We ran r2SCAN+rVV10 on a Re_Nb center in Ba3Nb2O9Sr (space group P-3m1) (x_Re = 25%) (remark: doubtful: differences from other cells or methods may come from unequal k-meshes, smearings or other settings) and found that its largest spin moment on one atom is 0.967 μB. When a Pb_In center (site 1 of 3) in Ag3GaIn2Se6 (space group C2) (1 out of 4) is calculated with LMBJ, the largest spin moment on one atom is 0.165 μB. When stannite-type CuInMn2Se4 is calculated with r2SCAN, the largest spin moment on one atom is 4.354 μB. When CN2Nd2O2 (space group P-3m1) is calculated with HSE12, the largest spin moment on one atom is 2.829 μB. When S10Sn2Ti2V (space group C2/m) is calculated with HSE06+D3(BJ), the largest spin moment on one atom is 1.071 μB. When the (11-20) surface of NaGdSe2 (space group R-3m) (4.1 Å film) is calculated with PBEsol+D3(BJ)+U+SOC, the largest spin moment on one atom is 6.857 μB and the largest orbital moment on one atom, in size is 0.002 μB. We ran HSE06 on vanadium(III) sulfide (11-20) (space group R-3c) (t_film = 8.4 Å) and found that its largest spin moment on one atom is 2.085 μB. We ran r2SCAN+rVV10 on the (11-20) surface of CsCoF3 (space group P63/mmc) (6.2 Å film) and found that its largest spin moment on one atom is 2.655 μB. We ran LDA on Cl6GeRbV (11-20) (space group P312) (t_film = 9.8 Å) and found that its largest spin moment on one atom is 2.171 μB. When a slab model of the (10-11) surface of O2Zr3 (≈12 Å thick, Zr → Ti substitution at the outermost Zr sites) is calculated with HSE03, the largest spin moment on one atom is 0.642 μB. We ran HSE06 on a neutral Cu_i center in calcium diselenite (space group C2/c) (supercell of 32 atoms) (remark: doubtful: differences from other cells or methods may come from unequal k-meshes, smearings or other settings) and found that its largest spin moment on one atom is 0.183 μB. When RbSe2Ti (001) (space group C2/c) (t_film = 8.3 Å) is calculated with GAM, the largest spin moment on one atom is 0.942 μB.